Compound; System; Functional; Remark; ¹⁷O quadrupole coupling C_Q (eQV_zz/h) [MHz]; EFG tensor asymmetry
amorphous indium gallium oxide with an atomic In:Ga ratio of 1:2; "O atom (neighbours Ga at 1.82 Å (which has 3 O), Ga at 1.89 Å (5 O), In at 2.10 Å (6 O); 2.7 Å from the defect) at an O vacancy (charge 0; the missing O was bonded to 3 Ga; nearest metals Ga at 1.4 Å, Ga at 1.6 Å, Ga at 2.3 Å, In at 3.2 Å and In at 3.7 Å)"; DFT (r2SCAN); "such values missed their lab check; a learned potential made the glass; includes a lasting rearrangement of the glass"; 4.60; 0.62